Ge₁₁Si (space group Pm), neutral Si vacancy defect (VSi), 48-atom cell, Si-rich
functional: HSE06
remark: doubtful: it includes the strain energy of another functional's geometry
defect formation energy: 3.25 eV

Ga₃AlMg₂S₄Se₄ (space group P1)
functional: PBEsol
G_Hill: 20.11 GPa
polycrystalline Young's modulus (Hill): 51.26 GPa
ω_max(Γ) of the simulation cell: 431.3 cm-1
mixing energy relative to MgGa₂S₂Se₂ and MgAl₂S₂Se₂ in the P1 structure: 0.362 meV per atom
ν_VRH: 0.275
polycrystalline P-wave velocity: 4.182 km s⁻¹

Pb₂Mg₂Cs₄AsP₃ (space group Fmm2)
functional: HSE06
remark: doubtful: it includes the strain energy of another functional's geometry
mixing energy relative to Cs₂MgPbP₂ and Cs₂MgPbAs₂ in the P-4m2 structure: 1.835 meV per atom

Sn₂Pd₄ScY(11-20) surface (space group R-3m), 6.9 Å film
functional: OFR2
density of states within about 0.2 eV of the Fermi energy: 0.464 states/eV per atom